Simulation summary

| compound | symmetry | theory | result |
|---|---|---|---|
| Mg2VSbO6 | R3 | r²SCAN | Weiss constant θ -21 K |
| tetragonal V2NiGa | P4/mmm | r²SCAN | CIELAB lightness L* 78; CIE a* 2; CIE b* 1; chroma C* 2 |
| monoclinic LaTa2O6 | C2/m | r²SCAN | first-neighbor distance r(Ta–O) 1.89 Å; first-neighbor distance r(La–O) 2.39 Å |
| tetragonal BaAg3Ge | I4mm | r²SCAN | free-carrier plasma frequency 3.41 eV; r.m.s. Fermi speed 5.38 ×10⁵ m/s; product of electrical resistivity ρ and carrier mean free path λ 25.1 ×10⁻¹⁶ Ω m²; ωp,min 3.20 eV; max. plasma freq. 3.78 eV; resistivity–mean free path product along the best axis 21.7 ×10⁻¹⁶ Ω m² |
| orthorhombic Ca2PbSe3 | Immm | r2SCAN+rVV10 | mean Bader effective charge QB of Ca 1.50 e; mean Bader effective charge QB of Pb 0.96 e; mean Bader effective charge QB of Se -1.32 e |
| cubic TaCoCuAl | F-43m | r²SCAN | DOS(EF) 0.054 per eV per atom |
| monoclinic C17H14BFN2O2 | P2_1 | r2SCAN+rVV10 | theoretical smallest direct gap 2.15 eV |
| monoclinic Ca4Au5Sn3 | Cm | r²SCAN | ΔEf -0.8 eV atom⁻¹ |
| Ti4GePN2 | P-6m2 | r²SCAN | second-order elastic constant C11 298 GPa; second-order elastic constant C12 121 GPa; second-order elastic constant C13 131 GPa; second-order elastic constant C33 359 GPa; second-order elastic constant C44 154 GPa |
| orthorhombic LaMnAl4 | Cmcm | r²SCAN | DOS(EF) 0.48 per eV per atom |
| α-lead(II) oxide | - | r2SCAN+rVV10 | average electron effective mass 0.34 mₑ |
| orthorhombic Ra2La3Cu2AmO10 | Amm2 | r2SCAN+U | total magnetic moment per atom 0.2 μB/atom |